atomic F on Ru(0001)
functional: rev-vdW-DF2
smallest bond length between F of the adsorbate and Ru of the surface: 2.25 Å